Computed values

trigonal ordered W0.5Mo0.5SSe (P3m1) (shear strain of +1.2% between the [11-20] and [0001] directions) was studied in PBE+D3(BJ), where its average nearest-neighbor distance equals 2.457 Å, its shortest center-to-vertex distance in the W coordination polyhedron equals 2.411 Å and its maximum first-shell W–neighbour separation r_max equals 2.531 Å.
tetragonal As2Ga3N (I-4m2) (in the Al3NAs2 lattice) was studied in PBEsol, where its average nearest-neighbor distance equals 2.218 Å and its mean radius of the first coordination shell around the gallium site equals 2.218 Å.
Within PBEsol, tetragonal AsMg2RbSe (I-4m2) (-1.5% biaxial strain parallel to (001), zero out-of-plane strain) is found to have an average nearest-neighbor distance of 2.650 Å, a shortest center-to-vertex distance in the Rb coordination polyhedron of 3.251 Å and a maximum first-shell Rb–neighbour separation r_max of 3.251 Å.
Within PBEsol, TaWMo6 (Pm) (+1% biaxial strain in the (001) plane, other dimensions held) is found to have an average nearest-neighbor distance of 2.706 Å, a shortest center-to-vertex distance in the Ta coordination polyhedron of 2.759 Å and a maximum first-shell Ta–neighbour separation r_max of 2.781 Å.